We ran r2SCAN meta-GGA on Ba<sub>2</sub>O<sub>6</sub>Os in I4/m, no. 87 (ISPIN = 1) and found that its crystal density is 6.63 g cm⁻³ and its E<sub>coh</sub> per atom is 5.33 eV/atom. When TaCo in R-3m is calculated with r2SCAN meta-GGA, the formation energy is -0.1 eV/atom. We ran the study of a molecule's splitting in DFT (r2SCAN, on a path from the gas that only a learned potential relaxed) on PdRh<sub>7</sub>TeZn<sub>6</sub> (001) in Pmm2, no. 25 (remark: on the first side of (001)) and found that its kinetic barrier to dissociative adsorption of H<sub>2</sub> gas with the r2SCAN meta-GGA is 0 eV. When MgIn2SiAs4 in I-42m is calculated with r2SCAN meta-GGA, the formation energy is -0.4 eV/atom.